Computed values

Q: What does r²SCAN give for MgCu2SiSe4 (I-42m) (T = 300 K)?
A: The frequency below which heat is carried in 100 nm grains (50%) is 46 cm-1 and the frequency below which heat is carried in 100 nm grains (90%) is 119 cm-1.

Task: estimate the r²SCAN result for AlCuCa2O5 (Ima2) (T = 300 K).
Answer: frequency below which heat is carried in 100 nm grains (50%) 92 cm-1 and frequency below which heat is carried in 100 nm grains (90%) 388 cm-1

Q: What does r2SCAN+rVV10 give for ordered Cd0.2Zn0.8Te0.8Se0.2 (Imm2) (T = 300 K)?
A: The frequency below which heat is carried in 100 nm grains (50%) is 46 cm-1 and the frequency below which heat is carried in 100 nm grains (90%) is 96 cm-1.

Q: What does r²SCAN give for α-BP3N6 (T = 300 K)?
A: The frequency below which heat is carried in 100 nm grains (50%) is 191 cm-1 and the frequency below which heat is carried in 100 nm grains (90%) is 382 cm-1.

Task: estimate the r²SCAN result for Sn2Ni2NbSc (R3m) (T = 600 K).
Answer: frequency below which heat is carried in 100 nm grains (50%) 85 cm-1 and frequency below which heat is carried in 100 nm grains (90%) 144 cm-1

Task: estimate the r²SCAN result for SrMg2N2 (P-3m1) (at 300 K).
Answer: frequency below which heat is carried in 100 nm grains (50%) 121 cm-1 and frequency below which heat is carried in 100 nm grains (90%) 346 cm-1

Task: estimate the r²SCAN result for alpha-PbAlO4B (T = 300 K).
Answer: frequency below which heat is carried in 100 nm grains (50%) 63 cm-1 and frequency below which heat is carried in 100 nm grains (90%) 355 cm-1

Task: estimate the r²SCAN result for BaIn2P4O14 (C2/c) (T = 300 K).
Answer: frequency below which heat is carried in 100 nm grains (50%) 59 cm-1 and frequency below which heat is carried in 100 nm grains (90%) 215 cm-1

Task: estimate the r²SCAN result for Cu2ZrTe2S (C2/m) (at 300 K).
Answer: frequency below which heat is carried in 100 nm grains (50%) 41 cm-1 and frequency below which heat is carried in 100 nm grains (90%) 81 cm-1

Task: estimate the r²SCAN result for Sn2Ca5P6 (Pbam) (T = 600 K).
Answer: frequency below which heat is carried in 100 nm grains (50%) 58 cm-1 and frequency below which heat is carried in 100 nm grains (90%) 154 cm-1

Task: estimate the r²SCAN result for Ca3Al3SbSi2O14 (P321) (at 600 K).
Answer: frequency below which heat is carried in 100 nm grains (50%) 195 cm-1 and frequency below which heat is carried in 100 nm grains (90%) 778 cm-1

Q: What does r²SCAN give for ZnCu2SiTe3S (Cm) (T = 300 K)?
A: The frequency below which heat is carried in 100 nm grains (50%) is 46 cm-1 and the frequency below which heat is carried in 100 nm grains (90%) is 85 cm-1.

Task: estimate the r²SCAN result for RhYCa3O6 (R-3c) (T = 600 K).
Answer: frequency below which heat is carried in 100 nm grains (50%) 89 cm-1 and frequency below which heat is carried in 100 nm grains (90%) 305 cm-1

Q: What does r²SCAN give for Ca2Se3O8 (P-1) (T = 600 K)?
A: The frequency below which heat is carried in 100 nm grains (50%) is 42 cm-1 and the frequency below which heat is carried in 100 nm grains (90%) is 262 cm-1.

Q: What does r²SCAN give for CdLi2SiO4 (Pmn2_1) (T = 600 K)?
A: The frequency below which heat is carried in 100 nm grains (50%) is 64 cm-1 and the frequency below which heat is carried in 100 nm grains (90%) is 235 cm-1.

Task: estimate the r2SCAN+U+rVV10 result for W2Cs3Cl9 (P6_3/mmc) (T = 300 K).
Answer: frequency below which heat is carried in 100 nm grains (50%) 26 cm-1 and frequency below which heat is carried in 100 nm grains (90%) 45 cm-1